Calculated properties

[DFT (LDA)] Sc2Pd (Fd-3m), point defect Hf_Sc (14-fold site), on 1 of 16 sublattice sites (remark: doubtful: it includes the strain energy of another functional's geometry): energy of substitution = 0.39 eV
[MS1] AlB2-type manganese diboride, point defect Mg_Mn, on 1 of 8 sublattice sites (remark: doubtful: it includes the strain energy of another functional's geometry): energy of substitution = 0.93 eV
[PET-OMAD-S+D3(BJ) (machine-learned potential)] InAl5As2Sb4 (P3m1), Si substituting for Sb (site 3 of 4), 1 in 12: energy of substitution = 0.87 eV
[MACE-MPA-0 (machine-learned potential)] RhPt3 (I4/mmm), point defect Ir_Rh, on 1 of 8 sublattice sites: energy of substitution = 0.33 eV
[r2SCAN+rVV10] Cs2Na3LiAs2 (Pm), point defect Mg_Na (next to 3 As, 1 Li and 2 Na), on 1 of 12 sublattice sites: energy of substitution = 0.45 eV
[DFT-PBEsol] Nb6WZn (I4/mmm), point defect Ga_Zn, on 1 of 4 sublattice sites: energy of substitution = -0.66 eV
[hybrid DFT (HSE06)] SrZnBiF (P4/nmm), point defect Si_Bi, on 1 of 8 sublattice sites (remark: doubtful: it includes the strain energy of another functional's geometry): energy of substitution = 0.70 eV
[hybrid DFT (HSE06)] CaScS2 (R-3m), point defect Cd_Ca, on 1 of 7 sublattice sites (remark: doubtful: it includes the strain energy of another functional's geometry): energy of substitution = 3.58 eV